Computed values

SnIn2Ni6Sb (P-6m2, hexagonal) / DFT-PBEsol / lowest optical phonon frequency at Γ (imaginary shown as negative) 66.23 1/cm
Ti2TaSiC4 (P3m1, trigonal) / MACE-MPA-0 (machine-learned potential) / lowest optical phonon frequency at Γ (imaginary shown as negative) 74.42 1/cm
CdZn4O5 (I-4) / DFT-PBEsol / lowest optical phonon frequency at Γ (imaginary shown as negative) 102.0 1/cm
CuPt2Co (R3m, rhombohedral) / DFT-PBEsol / lowest optical phonon frequency at Γ (imaginary shown as negative) 54.56 1/cm